Al0.67Sc0.33N (wurtzite), Y content 16.7% of cation sites, (0001) growth plane, +2% biaxial strain, disorder represented by a single quasi-random Al24Sc16Y8N48 supercell; r2SCAN+rVV10; mean bond length around Y 2.260 Å